Calculations on SnSi7C8 (space group Fmm2) with rSCAN yield a calculated max. energy gap near EF of 1.675 eV and a calculated gap between the highest occupied and lowest unoccupied levels of 1.675 eV.
With DFT (PBEsol), we obtain for a neutral native Cd interstitial in Cd₇Se₆Te (space group R3m, #160) (42-atom cell) a calculated gap between the highest occupied and lowest unoccupied levels of 0.000 eV.
With Stillinger-Weber (force field), we obtain for Cd₂HgSe₂Te (space group P3m1, #156) a bulk elastic modulus of 48 GPa.
With r2SCAN meta-GGA, we obtain for the (101) facet of Nb₅Mo₄ intermetallic (space group I4/mmm, #139) (12.1 Å film) an E_vac − EF of 3.76 eV.
With HISS, we obtain for substitutional In on the Mg site (site 5 of 5) in Mg₁₅Y intermetallic (space group P6̄m2, #187) (1 in 30) a DOS near EF (about ±0.4 eV) of 0.382 states/eV per atom.
Calculations on a neutral Ta vacancy (site 1 of 3) in Ta5Nb7 (space group Cmmm) (24-atom cell, Nb-rich) with DFT (PBEsol) yield an E_form of 3.09 eV.
With r2SCAN+rVV10, we obtain for VHfTaC3 (space group I4mm) a DOS near EF (about ±0.2 eV) of 0.468 states/eV per atom.
Calculations on Zr₃MnAl₃Si₂ (zirconium manganese aluminum silicide) (space group P6̄2m, #189) with r2SCAN meta-GGA yield a mean atomic volume of 16.6 Å^3/atom.
With HSE06 hybrid DFT, we obtain for the (010) facet of Au₂GeBi₂ (space group P1̄, #2) (18.0 Å film) a calculated VBM–CBM gap of 0.00 eV.
With HISS+SOC, we obtain for the (112̄0) facet of Al₂BPAs₂ (space group P3m1, #156) (5.6 Å film) a calculated VBM–CBM gap of 1.01 eV.
With DFT (PBEsol), we obtain for the (100) facet of LaIr₂GeSi (space group I4mm, #107) (8.3 Å film) a calculated VBM–CBM gap of 0.00 eV.
With HSE06 hybrid DFT, we obtain for a neutral Co antisite on the Cr site in InCr₄CoSe₈ (indium chromium cobalt selenide) (space group F4̄3m, #216) (28-atom cell) a DOS near EF (about ±0.4 eV) of 0.098 states/eV per atom, a spin polarisation of the electronic states near the Fermi level of 91.86 %, a total magnetization of the cell of 16.98 Bohr magnetons and a highest spin magnetic moment among all atomic sites of 3.133 Bohr magnetons.